When Ti$_{12}$Ga$_5$C$_6$Te [P$\bar{6}$m2, no. 187] is calculated with DFT-PBEsol, the ΔE$_f$ is -0.80 eV/atom.